DFT results

r2SCAN+rVV10 run on ML NbOI2 (NbOI2 structure), at +2% strain along the metal-oxygen chain axis with the other axis held, in a form with no polar shift, on the polar form's lattice (remark: not checked against measurements) finished: relative energy (polar phase set to zero) = 138.27 meV per 8-atom cell